[MACE-MPA-0 (machine-learned potential)] Bi3O4I (P4/mmm): lowest ω_opt(Γ) (< 0 if imaginary) = 29.53 1/cm